First-principles data

HSE06-D3(BJ)//r2SCAN+rVV10 predicts that the reaction O-VO(OiPr)2* + H → O-VO(OiPr)(OCMe2)* + H2 (hydrogen abstraction by a radical; following O-H* + VO(OiPr)3 → O-VO(OiPr)2* + iPrOH; the grafted V is bonded to one O of the surface) on α-cristobalite SiO2(101) with 4.9 single silanols per nm² (1.63 nm² cell) (remark: not checked against measurements) has an energy barrier measured from the adsorbed state of 0.06 eV, a TS energy vs. separated reactants of 0.12 eV, a barrier for the back reaction of the adsorbed products of 1.65 eV and an Ea,overall incl. desorption (largest energy increase from any state to a later one) of 0.12 eV.
rev-vdW-DF2//r2SCAN+rVV10 gives the reaction AlCl3(g) → AlCl2* + Cl* (dissociative adsorption) at two bonded surface atoms (bare Ge and bare Ge) on H-terminated Ge(110) except at the reaction site (1.36 nm² slab cell) (remark: r2SCAN+rVV10 missed its lab check on barriers) an energy barrier measured from the adsorbed state of 0.24 eV, a TS energy vs. separated reactants of -1.02 eV and a reverse activation energy of 0.01 eV.